Calculations on an O atom (bonded to 1 Ga and 2 Zn; 3.31 Å from the defect) at interstitial H (charge -1; as a hydroxyl; nearest metals Zn at 2.6 Å, In at 2.7 Å, Ga at 2.7 Å, Zn at 2.8 Å and Ga at 2.9 Å) in amorphous InGaZnO4 of low density (4.75 g/cm³) with DFT-r2SCAN (remark: such values missed their lab check; a learned potential made the glass; metals trap two of the electrons, and in HSE06 such forms are almost never as stable as charge +1; includes a lasting rearrangement of the glass) yield a ¹⁷O quadrupole coupling C_Q (eQV_zz/h) of 4.89 MHz and an asymmetry ηQ of the quadrupole coupling tensor of 0.27.